DFT results

r2SCAN predicts that the (42-1) surface of Zr5Ge2 (C2/c) has a work function of 3.63 eV.

r2SCAN predicts that the (100) surface of ZrMnAl (Cmcm) has a work function of 4.06 eV.

r2SCAN+rVV10 gives the (0001) surface of Ni3GeTe2 (P63/mmc) (no spin) a work function of 4.41 eV.

r2SCAN predicts that the (331) L21 GeNi<sub>2</sub>Zn surface (NM calculation) has a work function of 4.57 eV.

r2SCAN+rVV10 gives the (131) Pt<sub>2</sub>Rh surface (Cmcm) a work function of 5.54 eV.

r2SCAN gives the (101) tetragonal tungsten bronze Ba<sub>3</sub>O<sub>15</sub>Ta<sub>5</sub> surface a work function of 2.39 eV.

r2SCAN gives the (100) GaRu<sub>4</sub>Sc<sub>5</sub> surface (Cmmm) a work function of 3.99 eV.

r2SCAN+rVV10 gives the (210) AsRh<sub>2</sub>Sn surface (P2<sub>1</sub>/c) a work function of 4.77 eV.